We ran LDA on TlInCd2F4Cl2 (I4mm) and found that its average volume per atom is 19.5 Å3/atom.